optB86b-vdW predicts that InAl2GaP2Bi2 in Amm2 (remark: doubtful: it includes the strain energy of another functional's geometry) has an energy of mixing from InGa3P2Bi2 and InAl3P2Bi2 in the Amm2 structure of 1.470 meV/atom.